Simulation summary

HSE06 with spin-orbit coupling where it matters, at 300 K gives ordered GeTe0.8S0.2 (Imm2) a HSE06 density-of-states hole mass mdh of 0.28 m₀.
HSE06 with spin-orbit coupling where it matters, at 300 K gives Al2GeSe (I-42d) a HSE06 density-of-states hole mass mdh of 2.15 m₀.
HSE06 with spin-orbit coupling where it matters, at 300 K gives Cu2ZnSiTe2Se2 (C2) (carriers: holes) a HSE06 density-of-states hole mass mdh of 0.43 m₀.
HSE06 with spin-orbit coupling where it matters, at 300 K predicts that Cu2HgSiTeS3 (Cm) has a HSE06 density-of-states hole mass mdh of 1.83 m₀.
HSE06 with spin-orbit coupling where it matters, at 300 K gives TlGaTe2 (I4/mcm) a HSE06 density-of-states hole mass mdh of 0.92 m₀.
HSE06 with spin-orbit coupling where it matters, at 300 K gives TlAgS (Pnma) a HSE06 density-of-states hole mass mdh of 1.02 m₀.
HSE06 with spin-orbit coupling where it matters, at 300 K gives MgHgSn2P4 (I-4) a HSE06 density-of-states hole mass mdh of 0.83 m₀.
HSE06 with spin-orbit coupling where it matters, at 300 K predicts that Ag2MgGeO4 (Pc) (carriers: holes) has a HSE06 density-of-states hole mass mdh of 8.35 m₀.